## orthorhombic Zn₂Hg₂SeTe₃ (Pmm2)
HSE06 hybrid DFT results
calculated density: 6.763 g/cm3
average nearest-neighbor distance ⟨dNN⟩: 2.639 Å
lattice parameter a: 4.408 Å
lattice parameter b: 8.846 Å
cell length c: 6.257 Å
Zn–neighbour distance averaged over the 4 closest atoms: 2.635 Å

## C (Fd-3m), +3% biaxial strain in the (110) plane
r2SCAN meta-GGA results
calculated density: 3.343 g/cm3
average nearest-neighbor distance ⟨dNN⟩: 1.554 Å
minimum first-shell coordination distance d_min of C: 1.554 Å
distance from carbon to the furthest atom in its first coordination sphere: 1.588 Å
εzz (z normal to the (110) plane): -0.306 %
experiment: unstrained C (cubic, Fd-3m): density 3.51 g/cm³

## tetragonal ZrNbSn₂Sb₂ (P4mm)
r2SCAN meta-GGA results
calculated density: 8.016 g/cm3
average nearest-neighbor distance ⟨dNN⟩: 2.940 Å
lattice parameter a: 3.990 Å
cell length c: 8.653 Å
⟨dNN⟩ (Sn site, 8-fold coordination): 2.927 Å

## tetragonal YLaRu₂Sn₂ (P4mm)
r2SCAN meta-GGA results
calculated density: 7.654 g/cm3
average nearest-neighbor distance ⟨dNN⟩: 2.813 Å
lattice parameter a: 4.563 Å
cell length c: 6.954 Å
⟨dNN⟩ (Y site, 10-fold coordination): 3.180 Å

## tetragonal silver metaborate (I4̄2d)
r2SCAN+rVV10 results
calculated density: 6.816 g/cm3
average nearest-neighbor distance ⟨dNN⟩: 1.723 Å
lattice parameter a: 4.665 Å
cell length c: 6.749 Å
shortest Ag–X distance (X any atom): 2.392 Å

## tetragonal Mg₄RhPd (P4/mmm)
r2SCAN meta-GGA results
calculated density: 4.895 g/cm3
average nearest-neighbor distance ⟨dNN⟩: 2.698 Å
lattice parameter a: 3.197 Å
cell length c: 10.17 Å
⟨dNN⟩ (Pd site, 8-fold coordination): 2.722 Å

## tetragonal AgHfSb (P4/nmm)
r2SCAN meta-GGA results
calculated density: 9.726 g/cm3
average nearest-neighbor distance ⟨dNN⟩: 2.896 Å
lattice parameter a: 4.548 Å
cell length c: 6.737 Å
⟨dNN⟩ (Ag site, 9-fold coordination): 3.090 Å

## Be3Zn3TeSe5 (Cm)
r2SCAN meta-GGA results
calculated density: 4.939 g/cm3
average nearest-neighbor distance ⟨dNN⟩: 2.319 Å
lattice parameter a: 6.733 Å
lattice parameter b: 11.66 Å
cell length c: 6.765 Å
β angle of the conventional unit cell: 109.3 deg